Simulation summary

compound & space group & case & expt. & method & remark & result \\
\hline
Ru4Co & R-3m & - & - & PET-OMat-S (machine-learned potential) & without LO-TO splitting & highest optical phonon frequency at Γ 232 cm-1 \\
cubic strontium zirconium trioxide & - & - & density 5.48 g/cm³ (cubic perovskite, pycnometry), a = 4.154 Å (cubic perovskite, high-temperature phase, stable above 1360 K) & r²SCAN & - & theoretical density 5.268 g/cc; ⟨d$_{NN}$⟩ 2.247 Å; lattice parameter a 4.150 Å; ⟨d$_{NN}$⟩ (Zr site, 6-fold coordination) 2.075 Å \\
Ba2 Bi1 N6 Pb1 & No. 12 & cell parameters taken from Ba$_{2}$BiPbO$_{6}$ & - & PBE & - & ⟨d$_{NN}$⟩ 2.338 Å; ⟨d$_{NN}$⟩ (N site, 2-fold coordination) 2.187 Å \\
Al5 B1 In2 N8 & No. 156 & - & - & PET-MAD-S 1.6 (machine-learned potential) & without LO-TO splitting & highest optical phonon frequency at Γ 1156 cm-1 \\
Bi1 S1 Sb1 Te2 & No. 160 & biaxial ε$_{∥}$ = +1%, (0001) plane & - & r2SCAN+D4 & - & average volume per atom 31.0 A^3/atom \\
O4 Si1 Sn1 & No. 65 & - & - & revTPSS & - & average volume per atom 10.1 A^3/atom \\
Al1 Ga2 In1 O6 & No. 146 & R3 ordering, 42% unlike pairs & - & SCAN & doubtful: it includes the strain energy of another functional's geometry & E − E(R3 order, 100% unlike pairs) 3.182 meV/atom \\
BeIn2P2S & P-6m2 & - & - & PBE & doubtful: the gap is so narrow that the bands may be inverted & average electron effective mass 0.36 m₀ \\
Ca2SbTaO6 & I4/m & - & - & PBE & - & orientationally averaged effective hole mass (harmonic average) 0.380 m₀ \\
Pb1 Sb2 Sn1 & No. 160 & - & - & PET-OMAD-S+D3(BJ) (machine-learned potential) & without LO-TO splitting & highest optical phonon frequency at Γ 193 cm-1 \\
SrPbTi2O6 & P4/mmm & - & - & r2SCAN+rVV10 & - & calculated direct gap E$_{g}$,dir 2.433 eV \\
Sn & Fm-3m & +2.4% uniaxial strain along [111], other dimensions held & - & LDA & - & density of states within about 0.2 eV of the Fermi energy 0.517 states/eV per atom; average Fermi velocity 15.36 10⁵ m/s; tension-positive uniaxial stress 0.944 GPa \\